{"formula": "tetragonal IrRh2Al3", "sg": "P4/mmm, tetragonal", "xc": "HSE12s", "calculated band gap [eV]": 0.00}